Relaxed structures from a DFT study of S substituting for Mo at the coincidence interface of tetragonal MoSi2(110) with N-terminated WC-type TaN(0001)

They can include metastable forms and reference structures, such as a clean host or a free molecule. Learned potentials proposed many of the starting structures, and made any amorphous part.

A slab (Mo25N36SSi52Ta27), relaxed in r2SCAN with the first 30 atoms held:
141
Lattice="9.0347 0 0 4.4959 7.8367 0 0 0 36.56" pbc="T T F"
Ta 1.524 0.861 13.285
Ta 4.496 0.863 13.322
Ta 2.999 3.505 13.303
Ta 4.472 6.081 13.3
Ta 7.511 6.122 13.287
Ta 10.539 6.083 13.31
Ta 7.519 0.87 13.385
Ta 6.007 3.479 13.376
Ta 9.02 3.482 13.363
N 9.16 1.657 14.522
N 10.509 4.342 14.503
N 4.483 4.357 14.505
N 7.504 4.51 14.52
N 12.018 6.946 14.511
N 2.969 1.717 14.634
N 5.902 1.678 14.597
N 5.995 6.963 14.581
N 8.972 6.95 14.637
Si 9.589 1.343 16.235
Si 7.448 5.036 16.233
Si 5.285 6.551 16.226
Mo 7.471 7.817 16.174
Si 5.327 1.342 16.294
Si 2.987 2.552 16.283
Si 9.707 6.548 16.286
Mo 5.165 3.935 16.488
Mo 9.79 3.927 16.455
Mo 11.992 7.749 16.491
Si 11.974 5.192 16.64
Si 7.537 2.621 16.73
S 7.526 0.046 5.013
N 12.026 7.024 6.402
N 3.009 1.774 6.489
N 5.928 1.811 6.512
N 9.121 1.812 6.507
N 4.46 4.404 6.496
N 7.517 4.386 6.512
N 10.576 4.404 6.496
N 5.985 7.026 6.494
N 9.037 7.029 6.5
Ta 1.51 0.885 7.482
Ta 4.506 0.885 7.491
Ta 7.526 0.95 7.511
Ta 3.001 3.492 7.457
Ta 6.033 3.529 7.53
Ta 9.003 3.529 7.527
Ta 4.561 6.074 7.543
Ta 7.511 6.105 7.51
Ta 10.462 6.074 7.547
N 12.023 6.967 9.007
N 3.004 1.739 9.079
N 6.045 1.74 9.095
N 8.992 1.74 9.087
N 7.511 4.34 9.113
N 4.531 4.362 9.086
N 10.495 4.364 9.085
N 6.007 6.944 9.09
N 9.005 6.947 9.095
Ta 1.497 0.869 10.445
Ta 2.999 3.485 10.44
Ta 4.496 6.098 10.449
Ta 4.515 0.87 10.458
Ta 7.522 0.868 10.47
Ta 6.014 3.48 10.479
Ta 9.016 3.48 10.472
Ta 7.509 6.094 10.458
Ta 10.519 6.099 10.452
N 6.014 1.737 11.904
N 9.03 1.739 11.881
N 3.006 1.756 11.858
N 4.496 4.354 11.854
N 7.515 4.356 11.884
N 10.527 4.354 11.855
N 5.989 6.963 11.85
N 9.025 6.966 11.866
N 12.022 6.966 11.858
Si 6.377 7.182 18.544
Si 4.074 0.616 18.607
Mo 1.848 1.938 18.632
Mo 8.608 5.863 18.633
Si 8.632 0.599 18.666
Mo 6.338 1.928 18.708
Si 4.108 3.24 18.666
Si 10.847 4.539 18.711
Si 6.326 4.578 18.666
Mo 4.102 5.865 18.713
Si 10.862 7.176 18.666
Si 8.643 3.263 18.769
Si 5.233 1.287 20.944
Si 9.771 1.288 20.916
Si 2.955 2.579 20.906
Si 7.465 2.582 20.948
Mo 5.228 3.895 20.942
Mo 9.744 3.9 20.939
Si 7.489 5.221 20.92
Si 12.02 5.218 20.929
Si 5.214 6.508 20.929
Si 9.713 6.504 20.91
Mo 7.472 7.817 20.913
Mo 11.986 7.821 20.937
Si 4.09 0.628 23.184
Si 8.61 0.629 23.179
Mo 1.84 1.946 23.186
Mo 6.359 1.937 23.2
Si 8.62 3.25 23.192
Si 4.11 3.253 23.194
Si 6.342 4.543 23.212
Si 10.866 4.545 23.204
Mo 8.611 5.849 23.191
Mo 4.093 5.862 23.191
Si 6.358 7.167 23.186
Si 10.873 7.17 23.19
Si 9.748 1.284 25.424
Si 9.713 6.507 25.435
Mo 7.477 7.807 25.421
Si 5.231 1.302 25.481
Si 2.972 2.584 25.469
Si 7.467 2.598 25.474
Mo 5.216 3.917 25.458
Mo 9.736 3.908 25.471
Si 3 5.226 25.468
Si 7.481 5.202 25.492
Si 5.217 6.513 25.464
Mo 11.987 7.819 25.451
Mo 1.856 1.87 27.601
Mo 6.386 1.95 27.65
Si 10.928 4.457 27.575
Si 10.736 7.26 27.631
Si 4.046 0.598 27.738
Si 8.67 0.618 27.713
Si 6.326 4.571 27.747
Mo 4.064 5.87 27.708
Mo 8.647 5.853 27.698
Si 6.395 7.134 27.674
Si 8.615 3.15 27.779
Si 4.172 3.124 27.904
Si 7.133 0.393 29.585
Si 2.189 3.22 29.633
Mo 11 5.789 29.587
Si 8.941 4.428 29.78
Si 4.217 4.469 29.911

A slab (Mo25N36SSi52Ta27), relaxed in r2SCAN with the first 30 atoms held:
141
Lattice="9.0347 0 0 4.4959 7.8367 0 0 0 36.56" pbc="T T F"
Ta 1.524 0.861 13.285
Ta 4.496 0.863 13.322
Ta 2.999 3.505 13.303
Ta 4.472 6.081 13.3
Ta 7.511 6.122 13.287
Ta 10.539 6.083 13.31
Ta 7.519 0.87 13.385
Ta 6.007 3.479 13.376
Ta 9.02 3.482 13.363
N 9.16 1.657 14.522
N 10.509 4.342 14.503
N 4.483 4.357 14.505
N 7.504 4.51 14.52
N 12.018 6.946 14.511
N 2.969 1.717 14.634
N 5.902 1.678 14.597
N 5.995 6.963 14.581
N 8.972 6.95 14.637
Si 9.589 1.343 16.235
Si 7.448 5.036 16.233
Si 5.285 6.551 16.226
Mo 7.471 7.817 16.174
Si 5.327 1.342 16.294
Si 2.987 2.552 16.283
Si 9.707 6.548 16.286
Mo 5.165 3.935 16.488
Mo 9.79 3.927 16.455
Mo 11.992 7.749 16.491
Si 11.974 5.192 16.64
Si 7.537 2.621 16.73
S 3.014 3.481 3.451
Ta 3.014 3.474 5.618
N 3.025 1.668 6.398
N 4.574 4.373 6.405
N 10.49 4.375 6.409
N 9.054 1.737 6.542
N 12.043 6.953 6.539
N 6.028 1.737 6.553
N 7.53 4.26 6.592
N 5.951 6.998 6.575
N 9.1 7.001 6.585
Ta 1.594 0.883 7.526
Ta 4.446 0.883 7.542
Ta 7.541 0.863 7.452
Ta 9.091 3.536 7.546
Ta 4.537 6.009 7.528
Ta 10.51 6.01 7.536
Ta 5.965 3.538 7.553
Ta 7.52 6.087 7.577
N 3.007 1.596 9.107
N 9.026 1.748 9.086
N 6.004 1.75 9.098
N 4.633 4.423 9.113
N 7.51 4.382 9.132
N 10.398 4.425 9.113
N 6.029 6.945 9.114
N 8.983 6.95 9.123
N 12.021 6.96 9.08
Ta 3 3.481 10.327
Ta 1.504 0.861 10.458
Ta 4.507 0.862 10.474
Ta 7.521 0.873 10.473
Ta 6.015 3.491 10.486
Ta 9.014 3.491 10.477
Ta 4.506 6.096 10.458
Ta 7.509 6.096 10.492
Ta 10.51 6.097 10.463
N 3.006 1.764 11.848
N 4.49 4.349 11.843
N 10.533 4.348 11.843
N 6.019 1.736 11.911
N 9.024 1.737 11.887
N 7.516 4.353 11.899
N 5.985 6.963 11.867
N 9.03 6.965 11.883
N 12.022 6.973 11.866
Si 6.377 7.182 18.544
Si 4.074 0.616 18.607
Mo 1.847 1.938 18.631
Mo 8.608 5.864 18.633
Si 8.632 0.599 18.666
Mo 6.339 1.928 18.708
Si 4.108 3.24 18.666
Si 10.847 4.539 18.711
Si 6.326 4.578 18.666
Mo 4.102 5.865 18.713
Si 10.862 7.176 18.666
Si 8.643 3.263 18.769
Si 5.233 1.287 20.944
Si 9.771 1.288 20.916
Si 2.955 2.579 20.906
Si 7.465 2.582 20.948
Mo 5.228 3.895 20.941
Mo 9.744 3.9 20.939
Si 7.489 5.221 20.92
Si 12.02 5.218 20.929
Si 5.214 6.508 20.929
Si 9.713 6.504 20.91
Mo 7.472 7.817 20.913
Mo 11.986 7.822 20.937
Si 4.09 0.628 23.184
Si 8.61 0.629 23.179
Mo 1.84 1.946 23.185
Mo 6.359 1.938 23.199
Si 8.62 3.25 23.191
Si 4.11 3.253 23.194
Si 6.342 4.543 23.211
Si 10.866 4.545 23.204
Mo 8.611 5.849 23.191
Mo 4.093 5.863 23.191
Si 6.358 7.168 23.186
Si 10.873 7.171 23.19
Si 9.748 1.284 25.424
Si 9.713 6.508 25.435
Mo 7.477 7.808 25.421
Si 5.231 1.302 25.48
Si 2.972 2.584 25.468
Si 7.467 2.598 25.474
Mo 5.215 3.918 25.458
Mo 9.736 3.908 25.471
Si 2.999 5.227 25.468
Si 7.481 5.202 25.492
Si 5.217 6.513 25.463
Mo 11.987 7.819 25.451
Mo 1.856 1.87 27.601
Mo 6.385 1.95 27.649
Si 10.927 4.458 27.575
Si 10.735 7.261 27.631
Si 4.045 0.599 27.739
Si 8.671 0.618 27.712
Si 6.325 4.572 27.748
Mo 4.063 5.871 27.707
Mo 8.647 5.853 27.698
Si 6.395 7.135 27.675
Si 8.615 3.15 27.779
Si 4.171 3.125 27.901
Si 7.136 0.393 29.585
Si 2.192 3.221 29.632
Mo 11.001 5.79 29.587
Si 8.943 4.428 29.78
Si 4.221 4.468 29.908
